{"formula": "Fe2CoRu5Ga8", "sg": "I4/mmm, tetragonal", "xc": "BEEF-vdW", "net spin moment [Bohr magnetons per atom]": 0.26}
{"formula": "TaV5C4", "case": "(100) thin film, about 12 Å thick (on the ordered crystal's own axes)", "xc": "DFT (PBEsol)", "lattice parameter along the a axis [Å]": 2.943, "unit-cell edge length b [Å]": 5.888, "nearest-neighbor distance averaged over all atoms [Å]": 2.004, "height difference Δz between the highest and lowest atoms [Å]": 10.63}
{"formula": "Mg4PtSi2", "sg": "R-3m, rhombohedral", "xc": "PET-MAD-S 1.6 (machine-learned potential)", "formation energy per atom [eV/atom]": -0.38}
{"formula": "Ti2GaC MAX phase", "sg": "P63/mmc", "case": "(10-10) surface, 13.2 Å film", "xc": "r2SCAN+rVV10+SOC", "work function φ [eV]": 3.89}
{"formula": "PtTe", "sg": "R-3m", "case": "Be substituting for Pt, 1 in 14", "xc": "rVV10", "substitutional energy [eV]": 1.30}
{"formula": "ordered Cs0.8K0.2H(11-20) surface", "sg": "R-3m, rhombohedral", "case": "8.6 Å film", "xc": "GAM", "theoretical VBM–CBM gap [eV]": 2.10}
{"formula": "BiAlO3", "case": "(001) thin film, about 10 Å thick (on the ordered crystal's own axes), with Ga for the outermost Bi", "xc": "mBEEF", "theoretical lowest direct bandgap [eV]": 2.662}
{"formula": "Pt3Ag(11-20) surface", "sg": "R-3m, rhombohedral", "case": "5.5 Å film", "xc": "r2SCAN meta-GGA", "work function φ [eV]": 5.15}